| formula | case | functional | remark | shift of the top interface's electron barrier from the unmodified interface's [eV] |
|---|---|---|---|---|
| w-Al0.67Sc0.33N(0001) capacitor (Pt(111) electrodes, shorted, V = 0) | 8 cation monolayers, zigzag cation ordering, fcc Pt electrodes strained to the film's in-plane lattice, abrupt single-domain, electrode metal of the first plane at the top interface swapped for Ti, P pointing from the bottom interface toward the top one | LDA on r²SCAN+rVV10 geometries | not checked against measurements; an electrode reconstructed | -1.27 |